Calculated properties

Calculations on Mo1 P2 (Cmc2$_1$, #36) with DFT-r2SCAN yield an electronic DOS in a window of about ±0.2 eV centered on the Fermi energy of 0.159 states/eV per atom.
With DFT-r2SCAN, we obtain for Heusler MnCo$_2$Ge (+0.8% biaxial strain in the (001) plane) an electronic DOS in a window of about ±0.2 eV centered on the Fermi energy of 0.328 states/eV per atom, an average v$_F$ of 5.296 10⁵ m/s, a near-E$_F$ spin polarization of 75.10 %, a largest local spin magnetic moment μ$_{spin}$ of 3.267 μ_B, an E$_{strain}$ of 1.269 meV per atom and an average in-plane normal stress (+ tensile, − compressive) of 2.297 GPa. Experimentally, unstrained MnCo2Ge (L21, Fm-3m) has an ordered moment of 3.6 μB (for Mn).
Calculations on Al2 Ba1 O6 Sn1 (P4/mmm, #123) with DFT (LDA) yield an electronic DOS in a window of about ±0.2 eV centered on the Fermi energy of 0.239 states/eV per atom.
With HSE06+D3(BJ), we obtain for Ge1 Se1 Ta2 Te1 (P3m1, #156) an electronic DOS in a window of about ±0.2 eV centered on the Fermi energy of 0.234 states/eV per atom.
Calculations on Al2 Ge1 La2 Pb3 (P3m1, #156) (+1.6% uniaxial strain along [11-20]) with DFT-HSE06 yield an electronic DOS in a window of about ±0.2 eV centered on the Fermi energy of 0.417 states/eV per atom, an E$_{strain}$ of 1.435 meV per atom and a uniaxial stress (tension positive) of 0.960 GPa.
With DFT-PBEsol, we obtain for HfZr2Ag (P4/mmm) an electronic DOS in a window of about ±0.2 eV centered on the Fermi energy of 0.782 states/eV per atom and an average v$_F$ of 2.849 10⁵ m/s.
With SCAN, we obtain for rutile RuO$_2$ (-0.5% biaxial strain in the (110) plane) an electronic DOS in a window of about ±0.2 eV centered on the Fermi energy of 0.485 states/eV per atom.
With DFT-PBEsol, we obtain for Hf (R-3m, #166) an electronic DOS in a window of about ±0.2 eV centered on the Fermi energy of 1.027 states/eV per atom and an average v$_F$ of 3.699 10⁵ m/s.
With PBEsol+SOC, we obtain for Ge1 Mo3 (P6$_3$/mmc, #194) an electronic DOS in a window of about ±0.2 eV centered on the Fermi energy of 0.669 states/eV per atom.
Calculations on Ni1 Ta3 (Cmmm, #65) (at 8 GPa) with optB88-vdW yield an electronic DOS in a window of about ±0.2 eV centered on the Fermi energy of 0.944 states/eV per atom and an average v$_F$ of 3.916 10⁵ m/s.
Calculations on Ir3Pt2Ni (C2/m) with DFT (LDA) yield an electronic DOS in a window of about ±0.2 eV centered on the Fermi energy of 1.310 states/eV per atom.
With HISS, we obtain for B1 P1 Ru2 Y1 (Cmcm, #63) an electronic DOS in a window of about ±0.2 eV centered on the Fermi energy of 0.320 states/eV per atom.
With HISS, we obtain for Ta3Ti2W3 (Immm) (+0.8% uniaxial strain along [001]) an electronic DOS in a window of about ±0.2 eV centered on the Fermi energy of 0.658 states/eV per atom, an E$_{strain}$ of 0.861 meV per atom and a uniaxial stress (tension positive) of 1.624 GPa.
With optB88-vdW, we obtain for Bi1 Ge1 Sc1 Te2 Y3 (Pm, #6) an electronic DOS in a window of about ±0.2 eV centered on the Fermi energy of 0.326 states/eV per atom.
With TM, we obtain for ScSiO (C2/m) (on the lattice of LaSiO) an electronic DOS in a window of about ±0.2 eV centered on the Fermi energy of 0.216 states/eV per atom.
With DFT (LDA), we obtain for Ni1 Pt2 Zr1 (I4/mmm, #139) an electronic DOS in a window of about ±0.2 eV centered on the Fermi energy of 0.514 states/eV per atom and an average v$_F$ of 3.702 10⁵ m/s.
With DFT (LDA), we obtain for Au4Cu3Zn (I4/mmm) an electronic DOS in a window of about ±0.2 eV centered on the Fermi energy of 0.303 states/eV per atom.
Calculations on Cu1 Ru1 Sc2 (Fm-3m, #225) with HLE17 yield an electronic DOS in a window of about ±0.2 eV centered on the Fermi energy of 0.622 states/eV per atom and an average v$_F$ of 4.632 10⁵ m/s.
Calculations on PdNiPtSi2 (Pmc21) with DFT-r2SCAN yield an electronic DOS in a window of about ±0.2 eV centered on the Fermi energy of 0.140 states/eV per atom.
With AM05, we obtain for As1 Au2 La1 Sb1 (P4/nmm, #129) (on the lattice of LaPd2SbAs) (remark: doubtful) an electronic DOS in a window of about ±0.2 eV centered on the Fermi energy of 0.255 states/eV per atom.
Calculations on Au4 Ti1 (I4/m, #87) (+2% biaxial strain in the (001) plane, other dimensions held) with DFT-r2SCAN (remark: doubtful: the average over energy may be far from the value at the Fermi level itself, and can even change the other way) yield an electronic DOS in a window of about ±0.2 eV centered on the Fermi energy of 0.649 states/eV per atom.
Calculations on C40 TiSi$_2$ (P6$_2$22, #180) (at 3 GPa) with DFT-PBEsol yield an electronic DOS in a window of about ±0.2 eV centered on the Fermi energy of 0.392 states/eV per atom.
Calculations on CoPt3Pd4 (C2/m) (on the lattice of CoPt3Ni4) with DFT-r2SCAN yield an electronic DOS in a window of about ±0.2 eV centered on the Fermi energy of 1.010 states/eV per atom, a near-E$_F$ spin polarization of -20.75 % and a largest local spin magnetic moment μ$_{spin}$ of 2.180 μ_B.
Calculations on Ag3 Nb1 (P4/nmm, #129) (-1.5% uniaxial strain along [001], other dimensions held) with DFT-r2SCAN yield an electronic DOS in a window of about ±0.2 eV centered on the Fermi energy of 0.422 states/eV per atom, an E$_{strain}$ of 2.245 meV per atom and a uniaxial stress (tension positive) of -2.597 GPa.